Calculated properties

At the DD-r²SCAN level, a carbon vacancy defect in 4H-SiC (at the k site of C, total magnetic moment 0 μ_B for q = +2 and 1 μ_B for q = +1) (remark: the carrier changes its orbital on the way; such barriers missed their lab check, and real ones can be far lower) shows a ΔE_b for e⁻ capture (Marcus), initial charge state +2 of 0.56 eV, a classical thermal barrier for hole capture from the 1D configuration-coordinate model, starting charge state +1 of 0.55 eV and an E_b (Marcus), hole capture, q = +1 of 0.57 eV.